Calculations on cubic zinc selenide (100) with a C49 zirconium disilicide (010) overlayer, lattice match 2 with r2SCAN+rVV10 with HSE06 band edges (remark: this method failed a lab check: a barrier's change between two metals on one substrate) yield an electron barrier of 0.780 eV and a hole barrier of 1.56 eV.